Calculated properties

Task: estimate the DFT-HSE06 result for NaLiV2Se3S (C2/m).
Answer: mixing enthalpy with respect to P$\bar{3}$m1 NaLiV$_{2}$S$_{4}$ and P$\bar{3}$m1 NaLiV$_{2}$Se$_{4}$ 8.773 meV/atom